Calculated properties

TaTi₃C₂Ge₂ [No. 25], ε_[001] = -1.6%, uniaxial by PBEsol -> cell volume per atom 13.8 Å^3/atom
Sr-Rh-Cu compound Sr₃Rh₇Cu₂ [No. 166], at 2.5 gigapascals by PBEsol+DMFT -> largest lasting magnetic moment of any d shell in the paramagnetic regime 0.149 μ_B, largest instantaneous d-electron local moment 1.171 μ_B, ratio of the quasiparticle effective mass to the band mass 1.242